{"formula": "glassy InGaZnO4", "case": "In atom (with a share of the trapped electrons; neighbours O at 2.15, 2.29, 2.32 and 2.40 Å; nearest metal Zn at 2.73 Å; 2.06 Å from the defect) at an O vacancy (charge 0; the missing O was bonded to 2 In, 1 Ga and 1 Zn; nearest metals In at 2.1 Å, Zn at 2.2 Å, In at 2.3 Å, Ga at 2.4 Å and Zn at 3.3 Å)", "xc": "HSE06 on r2SCAN geometries", "remark": "such values missed their lab check, which had only other elements; a learned potential made the glass", "nuclear quadrupole interaction constant C_Q(¹¹⁵In) [MHz]": -298, "quadrupolar asymmetry": 0.29}
{"formula": "C15 LaPt2", "case": "geometry optimized at the r²SCAN level", "xc": "r²SCAN", "ρλ at constant λ [×10⁻¹⁶ Ω m²]": 25.5}
{"formula": "an O vacancy near the interface of amorphous HfO2 on monolayer WS2", "case": "3.2 Å into the amorphous HfO2 from interface 1, at a site bonded to 3 Hf", "xc": "r2SCAN+rVV10", "remark": "one site in one model; one charge is only metastable; the same calculation in HSE06 missed its lab check", "E(+1/0) − E_v, 1L-WS2 [eV]": 2.38}
{"formula": "gas-phase reaction SiF3(NHMe) → SiF3 + NHMe", "xc": "CCSD(T)//PBE0-D3(BJ)", "remark": "not checked against measurements", "enthalpy of bond dissociation at 298 K [kJ mol⁻¹]": 470.7}